DFT results

[r²SCAN] Lu2CaS4 (#12): me* = 0.55 m0